Calculations on Bi$_{4}$STe$_{5}$ (Cm) with rev-vdW-DF2 yield a V/N of 33.5 A^3/atom.
Calculations on InSiTe3 (P-31m) (-0.5% biaxial strain in the (0001) plane) with HSE06+D3 yield a V/N of 31.2 A^3/atom.
With DFT-PBEsol, we obtain for La3CuZrS7 (P63) (-2.4% biaxial strain in the (10-10) plane) a V/N of 22.3 A^3/atom.
Calculations on Ta$_{2}$SnS$_{4}$Se$_{2}$ (P3m1) with r2SCAN+D3(BJ) yield a V/N of 21.9 A^3/atom.
Calculations on MnCo$_{2}$Pb (Fm-3m) with DFT-r2SCAN yield a V/N of 14.1 A^3/atom.
With vdW-DF2, we obtain for BiSb$_{3}$P$_{4}$S$_{4}$ (P1) a V/N of 31.0 A^3/atom.
Calculations on InAl3PSb3 (R3m) with DFT (LDA) yield a V/N of 27.8 A^3/atom.
Calculations on Sc4BiS3 (I4/mmm) with MACE-MPA-0 (machine-learned potential) yield a V/N of 20.3 A^3/atom.
With DFT-PBEsol, we obtain for V3Ni (Pm-3n) (-3% uniaxial strain along [111]) a V/N of 12.1 A^3/atom.
With DFT-r2SCAN, we obtain for Mo8Cr (I4/mmm) (-2% biaxial strain in the (001) plane) a V/N of 14.8 A^3/atom.
With DFT (LDA), we obtain for LiAl$_{2}$ (Fm-3m) a V/N of 16.9 A^3/atom.
Calculations on CaMgSb (I4/mmm) (uniaxial strain ∥ [001]: -3%) with DFT-r2SCAN yield a V/N of 26.2 A^3/atom.